Computed values

When an O atom (bonded to 1 In, 1 Ga and 2 Zn; 3.26 Å from the defect) at an O vacancy holding one H (charge -1; as H on metal; the missing O was bonded to 2 Ga and 2 Zn; nearest metals Zn at 2.0 Å, Ga at 2.0 Å, Zn at 2.0 Å, Ga at 2.4 Å and Zn at 3.3 Å) in glassy InGaZnO<sub>4</sub> is calculated with HSE06 on r2SCAN geometries (remark: such values missed their lab check; a learned potential made the glass; metals trap two of the electrons, and in HSE06 such forms are almost never as stable as charge +1), the ¹⁷O quadrupolar coupling constant C_Q is -2.32 MHz.